## an NbOI2-type monolayer of TiOBr2, in a form with no polar shift, on its own relaxed lattice
PBEsol results
remark: not checked against measurements
relative energy (polar phase set to zero): 72.60 meV per 8-atom cell